DFT results

- AgBC4N4 [P-43m, cubic]: HSE calculated VBM–CBM gap 5.99 eV